DFT results

At the r2SCAN+rVV10 level, a surface Ga atom (bonded to 4 O, and to Cl of the adsorbate; 2.0 Å below the adsorbate-free surface's top heavy atom) beside reacted TaCl5 (split into Cl4Ta (on In and O) and Cl (on Ga)) on amorphous InGaZnO4 bearing 6.9 OH groups per square nanometer (θ = 0.86 nm⁻²) (remark: one small patch, and a learned potential made the glass; the surface is metastable, as it has a lower form; other products may be lower) shows a shortest bond length Ga-O of 1.87 Å, a longest bond length Ga-O of 2.01 Å and a bond length Ga-Cl (to the adsorbate) of 2.29 Å.